## O1 Zn1, Pb incorporated on the Zn sublattice (PbZn), net spin 0 μB at charge +2 and 1 μB at charge +1
DD-r2SCAN results
remark: such values missed their lab check
luminescence band width at 0 K for capture of an electron by the defect with charge +2: 0.48 eV

## added Ir atom in a-SiCN:H (H content 21 at.%), charge +1, mean over cells
r2SCAN results
remark: the glass is a bond-switching model; the guest binds to a flaw of the glass in some cells
Q_Bader(Ir) at the initial minimum of the migration path: -1.12 e
total magnetic moment in the initial state of migration: 0.0 μ_B
distance from Ir to its nearest atom at the start of migration: 1.58 angstrom
elastic strain energy of the glass network at the start of migration: 5.93 eV

## insertion reaction Ga(CH3)3 + GeH2 → Ga(GeH2CH3)(CH3)2 in the gas phase
ωB97M-V//ωB97X-D3(BJ) results
ΔH of reaction at 298 K: -177.4 kJ/mol
ΔG_r at 1 bar and 100 °C: -123.7 kJ/mol
ΔG_r at 1 bar and 200 °C: -108.9 kJ/mol
ΔG_r at 1 bar and 300 °C: -94.1 kJ/mol
ΔG_r at 1 bar and 400 °C: -79.5 kJ/mol

## a C dangling bond (backed by three Si) with added OH near the interface of Al2O3 on 4H-SiC(0001), 1.1 Å into the 4H-SiC from interface 2, the C face, (000-1), of 4H-SiC against Al2O3
HSE06 results
remark: one site in one model; the passivant also bonds to other atoms; the passivant doesn't stay bonded at the defect; the defect moves or rebonds away from this site; its depth differs with its charge
net spin moment of the cell at charge +1: 1 μ_B
peak single-atom spin from Hirshfeld population analysis, on C, in the +1 charge state: 0.15 μ_B

## Ni2Al3 (space group P-3m1), Re migration by the vacancy mechanism, on Al's site, paired with a vacancy of Al
r2SCAN results
QTAIM (Bader) net atomic charge of Re at the saddle point: -0.61 e
transition-state rhenium magnetic moment: 0.55 μ_B
transition-state relaxation volume: -4.4 Å3
shortest Re-Ni interatomic distance at the saddle point: 2.34 angstrom
shortest Re-Al interatomic distance at the saddle point: 2.59 angstrom

## otherwise H-covered Ge0.875Sn0.125(001)-2×1, strained to the lattice of Ge (−1.9%), reaction SiH2Cl2(g) → SiH2Cl* + Cl* (dissociative adsorption) at the two atoms of one dimer (bare Ge and bare Ge), 2.56 nm² cell
rev-vdW-DF2//r2SCAN+rVV10 results
remark: r2SCAN+rVV10 missed its lab check on barriers; one random arrangement of the alloy
activation barrier relative to the adsorbed state: 0.56 eV
transition state energy with respect to the isolated reactants: 0.15 eV
activation energy of the reverse reaction: 1.35 eV
energetic span δE, max(E_j − E_i) with state j after state i: 0.56 eV

## a-Ga-Zn-O (cation ratio Ga:Zn = 5:1), O atom (bonded to 1 Ga and 2 Zn; 3.21 Å from the defect) at an O vacancy (charge 0; the missing O was bonded to 3 Ga; nearest metals Ga at 1.5 Å, Ga at 1.8 Å, Ga at 2.4 Å, Zn at 3.2 Å and Ga at 3.5 Å)
LAK on r2SCAN geometries results
remark: such values missed their lab check; a learned potential made the glass
C_Q (e²qQ/h) of ¹⁷O: 5.53 MHz

## Ru(0001), with a quarter layer of O in hcp hollows (2×2), band of the in-plane vibration of H bonded to three Ru (the lower in wavenumber of 2 such; one mode per cell) at the reacting site after the step MeOH → OMe* + H* (MeOH dissociates at a bond to H), 1.0 nm² cell
r2SCAN+rVV10 results
remark: such values missed their lab check in r2SCAN+rVV10; the product may have lower forms
vibrational frequency in the harmonic approximation: 723 cm-1
harmonic frequency of the deuterated isotopologue (D replacing H): 512 cm-1

## Mo (space group Im-3m, No. 229), (100) cleavage with Ca replacing Mo atoms at the fracture plane, 2.52 Ca per nm² or 1 per 4 primitive cells of the plane, neutral cell, cut between atomic planes 1.58 Å apart
RPBE on rescaled r2SCAN geometries results
remark: not checked against measurements; may be of another magnetic state
change in the work of rigid separation from the pure host value, per calcium atom: -3.15 eV
peak cohesive stress in unrelaxed cleavage, approximated by the stress at r2SCAN's peak-stress opening: 29.8 GPa
estimated change in peak cohesive stress (σ_max − σ_max,pure)/σ_max,pure at the r2SCAN peak-traction opening: -19.7 %

## 2H-MoTe2 (space group P63/mmc, No. 194), Ir incorporated on the Mo sublattice (IrMo)
HSE06 results
shortest Ir–Te bond length, q = +1: 2.59 angstrom
Ir off-site displacement, q = +1: 0.37 angstrom
shortest Ir–Te bond length, q = 0: 2.60 angstrom
Ir off-site displacement, q = 0: 0.36 angstrom
shortest Ir–Te bond length, q = -1: 2.62 angstrom
Ir off-site displacement, q = -1: 0.31 angstrom

## amorphous 2:3:1 indium-gallium-zinc oxide, Ga atom (bonded to 4 O at 1.81 to 1.85 Å), defect-free, quenched sample 7
LAK on r2SCAN geometries results
remark: such values missed their lab check; a learned potential made the glass
⁷¹Ga NMR quadrupolar coupling parameter C_Q: 17.1 MHz

## M-phase (P21/c) ZrO2 (101) film with 8 layers of metal ions and vacuum on both sides, with 2 H2O taken up on each face per 42 Å² cell
one-shot HSE06 on r2SCAN+rVV10 orbitals and geometries results
remark: not checked against measurements; sensitive to the arrangement of H
ionisation energy change ΔIE from the bare film (bulk band-edge reference, two-face average): 0.93 eV

## gaseous Ta(CH3O)2(OH)3
ωB97X-D3(BJ) results
electric dipole moment: 1.33 D

## ordered Hf0.5Zr0.5O2 (space group Pc, No. 7), Ag incorporated on the Hf sublattice (AgHf), polar orthorhombic phase, Hf and Zr in alternate (001) planes, charge -1, atom: O with 1 Ag at 2.02 Å, 1 Hf at 2.14 Å and 1 Zr at 2.17 Å, 2.0 Å from the defect
r2SCAN results
O Bader charge q (ground state): -1.13 e
Δq_Bader(O) relative to the pristine bulk: 0.19 e

## gas-phase ion-pair formation e⁻ + Ta(NtBu)(NMe2) → Ta(NtBu)⁻ + NMe2⁺ (rearranged) + e⁻
r2SCAN-D4//ωB97X-D3(BJ) results
remark: not checked against measurements
0 K thermochemical limit for the reaction: 9.12 eV

## β-Si3N4 (space group P63/m), C on Si's site next to Hf on Si's site, charge -1, spin 1/2, about Cs symmetry, nucleus: N with 3 Si at 1.73 to 1.75 Å, 3.84 Å from the atom with the most spin, mean of 2 alike
PBEsol on HSE06 geometries results
¹⁴N isotropic hyperfine coupling constant: 8.12 MHz
dipolar hyperfine coupling T of ¹⁴N (A∥ = A_iso + 2T): 0.43 MHz
¹⁴N nuclear quadrupole coupling constant: -2.19 MHz
integrated spin magnetization in the atom's Voronoi volume: 0.012 electrons

## Zn_4 cluster supported on a MoSe2 monolayer, lowest form found, unreacted with the surface
r2SCAN+rVV10 results
remark: this method missed its lab check
energy gain per atom on clustering of isolated adatoms (positive if clustering is favourable): 0.32 eV
energy cost of splitting off one atom as an isolated adatom: 0.46 eV
excess energy per atom relative to the bulk metal: 1.17 eV
average binding energy per atom of the supported cluster, free-atom reference (positive = bound): 0.52 eV
energy to split into supported clusters of 2 and 2 atoms: 0.80 eV

## aqueous Ti-O scission with HF2⁻ as the etching species (Ti(OH)F2-OTi(OH)3 cluster for TiO2), 3 further explicit waters, etchant at 1 mol/L, a path on which the metal first binds the new group
PBE0-D3(BJ)/SMD//B3LYP-D4 results
remark: this method missed its lab check; includes the metal's uptake of water; the metal may hold too few waters; forms with a further bridge, which can be much lower, were left out
Gibbs energy ΔG at 25 °C of the third intermediate referenced to the separated reactants (uncleaved bond, new ligand other than water at the metal centre): -35.8 kJ/mol
free energy of the Ti–O bond-breaking transition state TS4 relative to the isolated reactants at 25 °C: -11.0 kJ/mol
relative free energy of the product complex (PC) at 25 °C, with the sum of the isolated reactants set to zero: -30.7 kJ/mol

## α-Al2O3, La-Si pair (LaAl–SiAl), in its lowest form at each charge
HSE06 results
remark: the pair may not be bound; the supercell may bias an open shell's anisotropy; not checked against measurements
thermodynamic transition level ε(+2/+1) relative to the valence band maximum at a hydrostatic volumetric strain of -1.5%: 0.480 eV
thermodynamic transition level ε(+2/+1) relative to the valence band maximum at a hydrostatic volumetric strain of +1.5%: 0.535 eV
Fermi level above E_V at which the stable charge state changes between +2 and +1, with -2% biaxial strain in the (001) plane: 0.517 eV
Fermi level above E_V at which the stable charge state changes between +2 and +1, with +2% biaxial strain in the (001) plane: 0.309 eV
(+2/+1) charge transition level above the VBM at -1% strain under uniaxial stress along [100], most favorable defect orientation: 0.530 eV
(+2/+1) charge transition level above the VBM at +1% strain under uniaxial stress along [100], most favorable defect orientation: 0.502 eV

## amorphous SiO2 with 1.4 free OH groups per square nanometre, top Si atom (originally bonded to 4 O) carrying 1 OiPr (the surface has 1 H on its O atoms), 1.45 nm² cell
r2SCAN+rVV10 results
remark: a state may be metastable; another Si also takes a fifth neighbour, which the equation doesn't show; one patch of a glass that a learned potential made; the site is in a strained three-membered ring; the surface is metastable, as it has a lower form
atoms-in-molecules (AIM) Bader charge of Si: 3.33 e
displacement of the Si atom away from the surface: -0.32 angstrom

## La2O3(0001) (hexagonal phase, clean surface), O atom (bonded to C, and to La of the surface; one of 3 alike) of intact adsorbed Mo(CO)6, coverage 0.83 per nm²
r2SCAN ΔSCF on r2SCAN+rVV10 geometries results
remark: not checked against measurements; a bond of the surface opens
initial-state part of the O 1s shift (relative to O bonded to C in gaseous hexacarbonylmolybdenum): -1.03 eV

## tetragonal PbTiO3 (space group P4mm), Sr on Ti's site
HSE06 results
remark: the host's gap is unsure
ε(0/2-) − E_v: 0.33 eV
E_c − ε(0/2-): 2.78 eV

## Al-doped polar orthorhombic ZrO2 (Pca2₁) with Al on 12.5% of cation sites and charge-compensating vacancies on 3.12% of O sites, (111) film at +2% biaxial strain, one quasi-random Zr28Al4O62 cell
LDA results
remark: not checked against measurements; the polar phase is strongly distorted
a: 5.194 angstrom
b-axis length: 4.998 angstrom
c lattice parameter: 5.057 angstrom

## the gas-phase ligand exchange Rh(hfac)(CO)2 + Zn(C2H5)2 → Rh(C2H5)(CO)2 + Zn(C2H5)(hfac), hfac: hexafluoroacetylacetonate
transition-state theory with Eckart tunneling on r2SCAN-D4//ωB97X-D3(BJ) results
remark: not checked against measurements
log10 of the bimolecular rate constant in cm³/(molecule·s) at 100 °C (high-pressure limit): -16.6
log10 of the bimolecular rate constant in cm³/(molecule·s) at 200 °C (high-pressure limit): -16.5
log10 of the bimolecular rate constant in cm³/(molecule·s) at 300 °C (high-pressure limit): -16.4
log10 of the bimolecular rate constant in cm³/(molecule·s) at 400 °C (high-pressure limit): -16.4